Simulation summary

crystal  symmetry  system  method  result
tetragonal barium platinum copper germanide (Ba2Pt4CuGe3)  P-4m2, tetragonal  -  DFT-r2SCAN  density 10.79 g/cm³; mean distance to the nearest neighbour 2.725 Å; lattice constant a 4.464 Å; lattice constant c 10.32 Å; mean distance from the Pt site to its first shell of neighbours 2.574 Å
orthorhombic magnesium mercury zinc telluride (MgHgZn3Te5)  Imm2, orthorhombic  -  PET-MAD-S 1.6 (machine-learned potential)  lowest optical phonon at the zone centre (negative if imaginary) 27.95 cm⁻¹
monoclinic AuAg2Sn4 intermetallic  C2/m, monoclinic  +3% biaxial strain in the (001) plane, other dimensions held  DFT-r2SCAN  mean distance to the nearest neighbour 2.872 Å; shortest distance from Au to its first shell of neighbours 2.866 Å; longest distance from Au to its first shell of neighbours 3.061 Å
rhombohedral Al5NP2As2  R3m, rhombohedral  -  PET-OMAD-S (machine-learned potential)  volume 19 Å³/atom